First-principles data

1. (010) Bi2AgSe3Cl surface in P21/m, 6.1 Å thick film: HISS (remark: doubtful: it includes the strain energy of another functional's geometry) γ_surf 0.42 J/m^2
2. (10-10) AlIn5As6 surface in P31m, 6.4 Å thick film: N12-SX theoretical smallest valence-to-conduction band gap at the same k-point 1.917 eV
3. Sn4Au3Sr2Ge in P-4m2, neutral interstitial Au, cell size N_atoms = 30: optB86b-vdW electronic density of states near the Fermi level (within about 0.4 eV) 0.340 states/eV per atom
4. Al2CS in I-42d, As substituting for S, 1/10 substitution: r2SCAN+rVV10 total magnetization of the cell 1 μ_B, highest spin magnetic moment among all atomic sites 0.276 μ_B
5. Sn7CdO8 in Amm2, Bi substituting for Sn (site 5 of 5), doped with 7.14% bismuth: HSE06+D3(BJ) theoretical gap between the highest occupied and lowest unoccupied levels 0.000 eV
6. La2CoPdC in P4/mmm: HSE theoretical bandgap energy 0.00 eV
7. Zn3NaKO4 in Cm, neutral O monovacancy (next to 1 Na and 3 Zn), cell size N_atoms = 27: r²SCAN mean outward relaxation of the nearest neighbours around the defect -0.151 Å, maximum change in position of a host atom 0.222 Å
8. Mo5Ti2Ta in P42/mmc: EAM (force field) elastic modulus C44 104.0 GPa, maximum zone-centre phonon frequency ω_max of the modelled cell 298.3 cm^-1, Poisson's ratio ν_H in the Hill approximation 0.303, longitudinal sound speed in the polycrystalline material 5.887 km/s, polycrystalline transverse sound velocity 3.129 km/s, Debye temperature from elastic wave velocities 411.1 K
9. NbScSi in P4/nmm: r2SCAN+rVV10 (remark: doubtful: it includes the strain energy of another functional's geometry) ΔH_f -0.69 eV/atom
10. ordered PbS0.625Se0.375 in Pm, neutral Se monovacancy (site 3 of 3), cell size N_atoms = 32: HSE theoretical maximum gap around the Fermi energy 0.478 eV, theoretical gap between the highest occupied and lowest unoccupied levels 0.478 eV, total magnetization of the cell 0.000 μ_B, highest spin magnetic moment among all atomic sites 0.000 μ_B
11. (010) MoNb2HfC4 surface in C2/m, 4.7 Å thick film: GGA-PBEsol γ_surf 3.36 J/m^2
12. (100) Bi3Sr4Ba2O2 surface in I4/mmm, 7.6 Å thick film: WC γ_surf 0.71 J/m^2